| compound | space group | case | theory | N(EF) [states/(eV atom)] |
|---|---|---|---|---|
| TiC | Fm-3m | randomly placed O atoms on C sites, 5.8 per 100 lattice sites, or 12% of the C sites | r2SCAN on PBEsol geometries | 0.19 |